DFT results

r²SCAN run on barium lanthanum fluoride BaLa₂F₈ (C2/m) finished: atomic volume = 16.3 Å3/atom
r²SCAN run on AuSbO4 (C2/c) finished: effective mass of electrons at an angle of 5° to [101] = 2.6 m0, effective mass of electrons at an angle of 12° to [101̄] = 7.1 m0, effective electron mass in the b direction = 9.7 m0
r2SCAN+rVV10 run on C₉H₈N₂O₆ (P1̄) finished: effective mass of electrons at an angle of 10° to [101̄] = 2.3 m0, effective mass of electrons at an angle of 15° to [101] = 5.3 m0, electron effective mass at 9° from the normal to the ac plane = 7.8 m0
r²SCAN run on Zr₄C₂As (Cmcm) finished: shear elastic modulus = 105 GPa, tensile modulus = 260 GPa, lateral contraction ratio ν = 0.25, density = 6.76 g cm⁻³, bulk modulus B = 171 GPa, universal elastic anisotropy (AU) = 0.31
r²SCAN run on Ti-Ru-Ga compound Ti₄Ru₃Ga (P4/mmm) finished: ε2 at 0.5 eV excluding the intraband (Drude) term = 41, ε2 at 0.75 eV excluding the intraband (Drude) term = 35, ε2 at 1 eV excluding the intraband (Drude) term = 33, ε2 at 1.25 eV excluding the intraband (Drude) term = 28, ε2 at 1.5 eV excluding the intraband (Drude) term = 28, ε2 at 2 eV excluding the intraband (Drude) term = 31
r²SCAN run on ZrOSe (P4/nmm) finished: energy above hull (E_hull) = 58 meV atom⁻¹, cohesive energy (E_coh) = 6.29 eV/atom, density = 6.86 g cm⁻³
r²SCAN run on Y2IrGa (P21/m) finished: real part of the dielectric function at 633 nm = -3.1, dielectric loss factor ε″ at 633 nm wavelength = 15
r2SCAN+rVV10 run on antiperovskite Pr3InN (Pm-3m) (remark: metallic, and in good metals electrons carry most of the heat) finished: Pugh's ratio B/G = 1.44, longitudinal speed of sound = 4.68 km s⁻¹, transverse wave speed cT = 2.81 km s⁻¹, average sound velocity = 3.10 km s⁻¹, TD = 312 K, lower limit of lattice thermal conductivity = 0.65 W/m·K
r²SCAN run on magnesium perchlorate (P2₁/c) finished: electric field gradient Vzz at Mg = 0.25 ×10²¹ V/m², magnesium electric field gradient (EFG) asymmetry parameter = 0.89, absolute value of eQV_zz/h at the magnesium nucleus = 1.18 MHz, highest Mg NQR frequency = 0.318 MHz, electric field gradient Vzz at Cl = -2.45 ×10²¹ V/m², chlorine electric field gradient (EFG) asymmetry parameter = 0.53
r2SCAN+U run on copper cobaltite (R3m) (remark: One compound that might be among its lowest competing phases, Cu5Co19O32 (structure by analogy, space group R3m, with 56 atoms in its primitive cell), went uncalculated, so the energy above the hull may be too low) finished: energy above hull (E_hull) = 23 meV atom⁻¹
r²SCAN run on CaCu2Al10 (Fmmm) finished: mean atoms-in-molecules (AIM) basin volume for Ca = 14.0 Å3, mean atoms-in-molecules (AIM) basin volume for Cu = 18.8 Å3, mean atoms-in-molecules (AIM) basin volume for Al = 16.3 Å3
r²SCAN run on Pd-Ag-Au compound PdAg₅Au₂ (Cm) finished: (ρλ)_max (worst transport axis) = 13.3 ×10⁻¹⁶ Ω m²